Within isotropic Eliashberg theory in r²SCAN, B27-TiB is found to have a r2SCAN superconducting transition temperature from isotropic Eliashberg theory including any spin-orbit correction of 0.0 K.
Y₄N₃ (R3̄m) was studied in isotropic Eliashberg theory in r²SCAN, where its r2SCAN superconducting transition temperature from isotropic Eliashberg theory including any spin-orbit correction equals 0.0 K.
Cr₂Ti (Fd3̄m) was studied in isotropic Eliashberg theory in r²SCAN, where its r2SCAN superconducting transition temperature from isotropic Eliashberg theory including any spin-orbit correction equals 0.0 K.
Within isotropic Eliashberg theory in r²SCAN, Rh₃Ca₄ (C2/c) is found to have a r2SCAN superconducting transition temperature from isotropic Eliashberg theory including any spin-orbit correction of 0.1 K.
Within isotropic Eliashberg theory in r²SCAN, InZr₃C₄ (Pm3̄m) is found to have a r2SCAN superconducting transition temperature from isotropic Eliashberg theory including any spin-orbit correction of 0.0 K.
Mo₃B₂ (P4/mbm) was studied in isotropic Eliashberg theory in r²SCAN, where its r2SCAN superconducting transition temperature from isotropic Eliashberg theory including any spin-orbit correction equals 6.5 K.
La₅N₄H (C2/m) was studied in isotropic Eliashberg theory in r²SCAN, where its r2SCAN superconducting transition temperature from isotropic Eliashberg theory including any spin-orbit correction equals 1.0 K.
Ga₂La₂Se (R3̄m) was studied in isotropic Eliashberg theory in r²SCAN, where its r2SCAN superconducting transition temperature from isotropic Eliashberg theory including any spin-orbit correction equals 0.0 K.
Sc3SeS2 (P63/mmc) (spin-orbit: if heavy) was studied in isotropic Eliashberg theory in r²SCAN, where its r2SCAN superconducting transition temperature from isotropic Eliashberg theory including any spin-orbit correction equals 3.8 K.
AlRhCa (Pnma) (spin-orbit: if heavy) was studied in isotropic Eliashberg theory in r²SCAN, where its r2SCAN superconducting transition temperature from isotropic Eliashberg theory including any spin-orbit correction equals 0.1 K.
Within isotropic Eliashberg theory in r²SCAN, Pd5Ge (C2/m) is found to have a r2SCAN superconducting transition temperature from isotropic Eliashberg theory including any spin-orbit correction of 0.0 K.
GaCuSr₂ (Amm2) (spin-orbit: if heavy) was studied in isotropic Eliashberg theory in r²SCAN, where its r2SCAN superconducting transition temperature from isotropic Eliashberg theory including any spin-orbit correction equals 0.4 K.
AlRhSc₂ (P4/mmm) was studied in isotropic Eliashberg theory in r²SCAN, where its r2SCAN superconducting transition temperature from isotropic Eliashberg theory including any spin-orbit correction equals 1.6 K.
Within isotropic Eliashberg theory in r²SCAN, CdRuSc₂ (P4/mmm) is found to have a r2SCAN superconducting transition temperature from isotropic Eliashberg theory including any spin-orbit correction of 0.0 K.
Al₂Ni (I4/mmm) was studied in isotropic Eliashberg theory in r²SCAN, where its r2SCAN superconducting transition temperature from isotropic Eliashberg theory including any spin-orbit correction equals 0.0 K.
Within isotropic Eliashberg theory in r²SCAN, rock-salt TiC (Fm3̄m) is found to have a r2SCAN superconducting transition temperature from isotropic Eliashberg theory including any spin-orbit correction of 0.0 K.
Ga₁₀CoLa₃ (Immm) (spin-orbit: if heavy) was studied in isotropic Eliashberg theory in r²SCAN, where its r2SCAN superconducting transition temperature from isotropic Eliashberg theory including any spin-orbit correction equals 0.0 K.
PbTh₂C (P6₃/mmc) (spin-orbit: if heavy) was studied in Eliashberg theory (on r²SCAN's linear response, with PBEsol's spin-orbit correction), where its r2SCAN superconducting transition temperature from isotropic Eliashberg theory including any spin-orbit correction equals 3.8 K, its r2SCAN superconducting critical temperature from the anisotropic Eliashberg equations with any spin–orbit coupling (SOC) correction applied equals 4.7 K, its electron-phonon coupling constant equals 1.05, its ω_log equals 5.58 meV, its γ (r2SCAN, with SOC correction if any) equals 10.49 mJ/(mol K²) and its defect-free London length λL calculated with r2SCAN, including the spin-orbit correction if any equals 77 nm.